DFT results

1. diffusion of Au along the Σ11 (113)[11̄0] symmetric tilt GB in fcc Rh: RPBE (remark: the same calculation in r2SCAN missed its lab check) energy of the segregated solute minus that at its most stable site in bulk Rh -0.30 eV